Calculated properties

We ran rev-vdW-DF2 on Cs2Zr6Te9 [P-62m] and found that its theoretical band gap is 0.00 eV.
We ran HSE06 on rhombohedral BeS [R3m, rhombohedral] and found that its theoretical band gap is 4.72 eV. Experimentally, BeS (F-43m) has a band gap of 5.5 eV.